Simulation summary

Task: estimate the DD-RSH-CAM result for a Mg interstitial in hafnium zirconium oxide HfZrO4 in P-1, #2 (alloy with an ordered atomic arrangement) (remark: the carriers may be the host's own; a lower state may be missing; a charge may not be stable; this method missed its lab check).
Answer: (2+/+) charge transition level above the VBM 5.45 eV, (2+/+) charge transition level below the CBM 1.06 eV, (+/0) charge transition level above the VBM 5.62 eV and (+/0) charge transition level below the CBM 0.90 eV

Task: estimate the G0W0@r2SCAN + r2SCAN+rVV10 relaxation energies result for Au on the W site in 2H-WSe2 in P63/mmc, #194 (remark: spin-orbit coupling matters here, and is left out; less sure for a partly filled d or f shell; a doubtful quasiparticle; not converged with the cell's size; not checked against measurements).
Answer: (0/-) charge transition level above the VBM 0.97 eV

Q: What does r2SCAN give for an Ir interstitial in m-HfO2 (spin-polarized, total moment 1 μB at charge state 0 and 0 μB at charge state -1, not the lowest-energy structure but a metastable one at charge state -1) (remark: one charge is never the lowest (negative U); this method missed its lab check)?
A: The (0/-) charge transition level above the VBM is 3.13 eV and the (0/-) charge transition level below the CBM is 1.46 eV.

Task: estimate the r2SCAN with HSE06 band edges result for Rh on Zn's site in wurtzite ZnO in P63mc (remark: less sure for a partly filled d or f shell; a charge may not be stable; an unsure finite-size correction; the host's gap may be too narrow).
Answer: (3+/2+) charge transition level above the VBM 0.26 eV and (3+/2+) charge transition level below the CBM 2.28 eV

Q: What does r2SCAN give for Pt on the Ga site in CuAu-I ordered InGaAs2 in P-4m2, #115 (μ_tot(q = 0) = 1 μB, μ_tot(q = -1) = 0 μB) (remark: one charge would lose its carrier to a band; this method missed its lab check)?
A: The (0/-) charge transition level above the VBM is 0.40 eV and the (0/-) charge transition level below the CBM is -0.10 eV.

Q: What does r2SCAN give for a Rh interstitial in 4H-SiC (energetically preferred configuration in each charge state) (remark: not checked against measurements)?
A: The (0/-) charge transition level above the VBM is 1.34 eV, the pressure coefficient of the (0/-1) charge transition level with respect to the valence band edge is -7 meV/GPa and the pressure coefficient of E_C − ε(0/-1) is 9 meV/GPa.

Task: estimate the rev-vdW-DF2 result for vanadium on B's site in free-standing monolayer h-BN (remark: such values missed their lab check).
Answer: (+/0) charge transition level above the VBM 0.75 eV, (+1/0) charge transition level relative to the vacuum level -5.23 eV, (0/-) charge transition level above the VBM 3.62 eV and (0/-1) charge transition level relative to the vacuum level -2.35 eV

Task: estimate the HSE06 result for a Si interstitial in 3R-MoS2 in R3m, #160 (remark: a lower state may be missing; this method missed its lab check).
Answer: (2+/0) charge transition level above the VBM 1.03 eV and (2+/0) charge transition level below the CBM 0.31 eV

Task: estimate the G0W0@r2SCAN + r2SCAN relaxation energies result for a Ru interstitial in zircon-type HfSiO4 (remark: a lower state may be missing; less sure for a partly filled d or f shell; the carriers may be the host's own; a charge may not be stable; the host's gap may be too narrow; not converged with the cell's size; not checked against measurements).
Answer: (2-/4-) charge transition level above the VBM 7.27 eV

Task: estimate the r2SCAN+rVV10 with HSE06 band edges result for Nb on the Ge site in α-GeTe in R3m, #160 (remark: spin-orbit coupling matters here, and is left out; less sure for a partly filled d or f shell; a charge may not be stable; this method missed its lab check).
Answer: (2+/+) charge transition level above the VBM 0.05 eV, (2+/+) charge transition level below the CBM 0.67 eV, (+/0) charge transition level above the VBM 0.22 eV and (+/0) charge transition level below the CBM 0.50 eV

Q: What does HSE06 give for Ti atom adsorbed on the surface of a freestanding 1T-SnSe2 monolayer (remark: a shallow level, mostly set by the cell's size; depends on the cell's size; the same atoms are lower as another defect; such values missed their lab check)?
A: The (+/0) charge transition level above the VBM is 1.05 eV, the (+/0) charge transition level below the CBM is 0.47 eV and the (+1/0) charge transition level relative to the vacuum level is -5.53 eV.

Q: What does HSE06 give for Be on Al's site next to a vacancy of Al in wurtzite AlN in P63mc (net spin 0 μB at charge 0 and 1 μB at charge -1) (remark: the spin is unsure; may be a broken-symmetry spin state)?
A: The (0/-) charge transition level above the VBM is 1.53 eV and the (0/-) charge transition level below the CBM is 4.06 eV.

Task: estimate the rev-vdW-DF2 result for W_Mo+V_Te defect complex in free-standing 2H-MoTe2 single layer (remark: such values missed their lab check).
Answer: (+/0) charge transition level above the VBM -0.84 eV, (+/0) charge transition level below the CBM 1.95 eV, (+1/0) charge transition level relative to the vacuum level -5.92 eV, (0/-) charge transition level above the VBM 1.06 eV, (0/-) charge transition level below the CBM 0.05 eV and (0/-1) charge transition level relative to the vacuum level -4.02 eV

Q: What does HSE06 give for a F interstitial in indium gallium zinc oxide InGaZnO4 in P2/m, #10 (ordered cation sublattice, most stable configuration taken separately for each charge state) (remark: the same atoms are lower as another defect; not checked against measurements)?
A: The (+/0) charge transition level above the VBM is 0.45 eV, the pressure coefficient of the (+1/0) charge transition level with respect to the valence band edge is -17 meV/GPa and the pressure coefficient of E_C − ε(+1/0) is 40 meV/GPa.

Q: What does r2SCAN+rVV10+SOC give for a complex of two neighboring same-plane S vacancies in a suspended monolayer of puckered GeS (remark: such values missed their lab check)?
A: The (2+/+) charge transition level above the VBM is -0.60 eV, the (2+/+) charge transition level below the CBM is 2.56 eV and the (+2/+1) charge transition level relative to the vacuum level is -5.94 eV.

Q: What does HSE06 give for Ta on Al's site in α-Al2O3 in R-3c (remark: spin-orbit coupling matters here, and is left out; less sure for a partly filled d or f shell; the host's gap may be too narrow)?
A: The (-/2-) charge transition level above the VBM is 7.72 eV and the (-/2-) charge transition level below the CBM is 0.39 eV.

Task: estimate the DD-RSH-CAM result for Ti on the Al site in Al7BN8 in Cm, #8 (alloy with ordered site occupancy, 4b crystallographic site with 4 adjacent nitrogen atoms, 1.90 Å away on average) (remark: less sure for a partly filled d or f shell; the carriers may be the host's own; a charge may not be stable; this method missed its lab check).
Answer: (-/2-) charge transition level above the VBM 5.27 eV and (-/2-) charge transition level below the CBM 0.64 eV

Q: What does HSE06 on r2SCAN geometries give for an extra Cu atom in amorphous Si4O5N2 (mean over cells' lowest sites) (remark: not checked against measurements; a learned potential made the glass)?
A: The (2+/+) charge transition level above the VBM is 0.18 eV.

Task: estimate the HSE06 result for vanadium on the Si site in quartz (SiO2) in P3221, #154 (energetically preferred configuration in each charge state) (remark: not checked against measurements).
Answer: (+/0) charge transition level above the VBM 2.85 eV, pressure coefficient of the (+1/0) charge transition level with respect to the valence band edge 42 meV/GPa and pressure coefficient of E_C − ε(+1/0) 63 meV/GPa

Q: What does HSE06 give for S on the Ge site in GeSi3 in P-4m2, #115 (alloy with an ordered atomic arrangement) (remark: a less sure level; a charge may not be stable; this method missed its lab check)?
A: The (2+/+) charge transition level above the VBM is 0.42 eV and the (2+/+) charge transition level below the CBM is 0.51 eV.

Task: estimate the r2SCAN with HSE06 band edges result for I on the Si site in FeSi-type RuSi in P213, #198 (remark: an unsure finite-size correction; spin-orbit coupling matters here, and is left out; this method missed its lab check).
Answer: (3+/2+) charge transition level above the VBM 0.35 eV and (3+/2+) charge transition level below the CBM 0.39 eV

Task: estimate the r2SCAN+rVV10+SOC result for substitutional B on the S site in freestanding 2H-WS2 monolayer (remark: such values missed their lab check).
Answer: (+/0) charge transition level above the VBM -0.33 eV, (+/0) charge transition level below the CBM 2.04 eV, (+1/0) charge transition level relative to the vacuum level -6.05 eV, (0/-) charge transition level above the VBM 0.57 eV, (0/-) charge transition level below the CBM 1.15 eV and (0/-1) charge transition level relative to the vacuum level -5.16 eV

Task: estimate the HSE06 result for Ni on Pd's site in free-standing monolayer PdSe2 (pentagonal) (remark: a charge is only barely stable; such values missed their lab check).
Answer: (0/-) charge transition level above the VBM 2.19 eV, (0/-) charge transition level below the CBM 0.03 eV and (0/-1) charge transition level relative to the vacuum level -3.79 eV

Task: estimate the r2SCAN result for Re on the Zr site in monoclinic ZrO2 in P21/c, #14 (spin-polarized, total moment 2 μB at charge state -1 and 1 μB at charge state -2, not the lowest-energy structure but a metastable one at charge state -1) (remark: one charge is never the lowest (negative U); the spin is unsure; this method missed its lab check).
Answer: (-/2-) charge transition level above the VBM 3.98 eV and (-/2-) charge transition level below the CBM 0.17 eV

Task: estimate the HSE06 result for a substitutional Au impurity in Ge (μ_tot(q = 0) = 1 μB, μ_tot(q = -1) = 0 μB) (remark: the spin is unsure).
Answer: (0/-) charge transition level above the VBM 0.22 eV and (0/-) charge transition level below the CBM 0.57 eV
In the lab, Ge (Fd-3m) shows a defect level above the valence band of 0.15 eV (for Au, acceptor, Au- ion) and a defect level below the conduction band of 0.04 eV (for Au, acceptor, fourth Au level).

Task: estimate the HSE06 on r2SCAN geometries result for an extra Zn atom in low-density amorphous SiO2 (average of the lowest-energy sites of the cells) (remark: not checked against measurements; the glass is a bond-switching model).
Answer: (2+/0) charge transition level above the VBM 3.05 eV

Q: What does HSE06 give for a vacancy of Ga in free-standing monolayer GaTe (remark: such values missed their lab check)?
A: The (+/0) charge transition level above the VBM is 0.12 eV, the (+/0) charge transition level below the CBM is 2.05 eV, the (+1/0) charge transition level relative to the vacuum level is -5.61 eV, the (0/-) charge transition level above the VBM is 0.73 eV, the (0/-) charge transition level below the CBM is 1.44 eV and the (0/-1) charge transition level relative to the vacuum level is -5.00 eV.

Q: What does G0W0@r2SCAN + r2SCAN relaxation energies give for Sb on Zn's site in zinc-blende ZnSe in F-43m (remark: a charge may not be stable; the host's gap may be too narrow; not converged with the cell's size; not checked against measurements)?
A: The (0/-) charge transition level above the VBM is 2.63 eV.
Experiment gives ZnSe (F-43m) a defect level above the valence band of 0.7 eV (for Sb, acceptor).

Q: What does HSE06 give for Sn on Si's site next to interstitial N in diamond cubic Si in Fd-3m (in its lowest form at each charge)?
A: The (+/0) charge transition level above the VBM is 0.62 eV, the pressure coefficient of the (+1/0) charge transition level with respect to the valence band edge is -6 meV/GPa and the pressure coefficient of E_C − ε(+1/0) is -12 meV/GPa.

Task: estimate the r2SCAN+rVV10 result for free-standing 2H-MoSe2 monolayer with an adsorbed Se atom (remark: the carrier is lower when delocalised; such values missed their lab check).
Answer: (0/-) charge transition level above the VBM 1.92 eV, (0/-) charge transition level below the CBM -0.35 eV and (0/-1) charge transition level relative to the vacuum level -3.66 eV

Q: What does DD-r2SCAN give for Tc on the Ga site in monoclinic Ga2O3 (Ga site surrounded by 6 O atoms averaging 2.00 Å away, m_tot(q = +1) = 3 μB, m_tot(q = 0) = 2 μB)?
A: The (+/0) charge transition level above the VBM is 4.28 eV and the (+/0) charge transition level below the CBM is 1.26 eV.

Q: What does r2SCAN give for N on O's site in amorphous In-Ga-Zn oxide (In:Ga:Zn = 2:3:1) (mean over sites) (remark: a learned potential made the glass; not checked against measurements, and a related check on crystals missed)?
A: The (+/-) charge transition level above the VBM is 0.69 eV.